Simulation summary

Within r2SCAN, IrSr$_{2}$NaO$_{6}$ (space group P2$_{1}$/c) is found to have a volumetric mass density of 6.02 g/cm³, a signed distance to the hull of all other phases (positive above) of -13 meV per atom and an E$_{coh}$ per atom of 4.84 eV atom⁻¹.